When a complex of substitutional fluorine on the nitrogen site and substitutional fluorine on the nitrogen site in α-gallium(III) nitride (charge +1, spin 1/2, about C1 symmetry, nucleus: Ga with 4 N at 1.94 to 1.95 Å, 3.2 Å from the atom with the most spin) is calculated with DD-PBE0 on HSE06 geometries (remark: this charge is never the stable one), the e²qQ/h for ⁶⁹Ga is 3.66 MHz and the site spin magnetisation (Voronoi-cell integration) is 0.011 electrons. When S on O's site next to a vacancy of O in beta-Ga2O3 (space group C2/m) (charge +1, spin 1/2, on the O site with 3 Ga at a mean 1.91 Å and the O site with 3 Ga at a mean 1.91 Å, about C1 symmetry, nucleus: Ga with 5 O at 1.90 to 2.02 Å, 3.54 Å from the atom with the most spin) is calculated with r²SCAN on HSE06 geometries (remark: this charge is never the stable one), the e²qQ/h for ⁶⁹Ga is 26.9 MHz and the site spin magnetisation (Voronoi-cell integration) is 0.054 electrons. When Ga on Si's site next to interstitial O in 4H-SiC (space group P63mc) (4H polytype, charge 0, spin 1/2, on the quasi-cubic site of Si, about Cs symmetry, nucleus: Ga with 3 C at 1.94 to 1.96 Å and 1 O at 2.01 Å, part of the defect, 2.45 Å from the atom with the most spin) is calculated with PBEsol on HSE06 geometries, the e²qQ/h for ⁶⁹Ga is 87.2 MHz and the site spin magnetisation (Voronoi-cell integration) is 0.013 electrons. When Al on Zn's site next to Li on Zn's site in InGaZnO4 (space group P2/m) (Ga and Zn ordered in rows, charge +1, spin 1/2, about C1 symmetry, nucleus: Ga with 5 O at 1.87 to 2.12 Å, 1.92 Å from the atom with the most spin) is calculated with r²SCAN on HSE06 geometries (remark: the sign means little, as η is near 1), the e²qQ/h for ⁶⁹Ga is 9.98 MHz.